Computed values

hydroxylated anatase TiO2(001), with 4.7 terminal OH per nm², recoil ejection of O from the surface, O sitting 1.62 Å below the top atom, 2-fold coordinated to substrate Ti, one run after a 10.4 eV kick straight out along the normal, lateral cell area 1.28 nm², 0 K / r2SCAN molecular dynamics / local magnetic moment in the atomic spheres of the O at 4.92 fs 0.00 μB / local magnetic moment in the atomic spheres of the O at 10.56 fs 0.00 μB / local magnetic moment in the atomic spheres of the O at 16.55 fs 0.74 μB / local magnetic moment in the atomic spheres of the O at 25.43 fs 0.92 μB / local magnetic moment in the atomic spheres of the O at 37.43 fs 1.23 μB / local magnetic moment in the atomic spheres of the O at 52.43 fs 1.32 μB
monoclinic HfO$_{2}$(001), aminated, with areal densities of 3.8 nm⁻² bridging NH$_{2}$ and 3.8 nm⁻² bridging OH, recoil ejection of O from the surface, O sitting 2.63 Å below the top atom, 3-fold coordinated to substrate Hf, one run after a 12.42 eV kick straight out along the normal, lateral cell area 1.06 nm², 0 K / r2SCAN molecular dynamics / local magnetic moment in the atomic spheres of the O at 4.45 fs 0.00 μB / local magnetic moment in the atomic spheres of the O at 9.15 fs 0.00 μB / local magnetic moment in the atomic spheres of the O at 13.42 fs 0.00 μB / local magnetic moment in the atomic spheres of the O at 19.33 fs 0.33 μB / local magnetic moment in the atomic spheres of the O at 26.44 fs 0.86 μB / local magnetic moment in the atomic spheres of the O at 33.15 fs 0.88 μB